Simulation summary

Formula & Space group & Case & Method & γ$_{surf}$ [J m⁻²] \\
\hline
KGaSe2 & I-4m2 & (211) surface & r2SCAN+rVV10 & 0.47 \\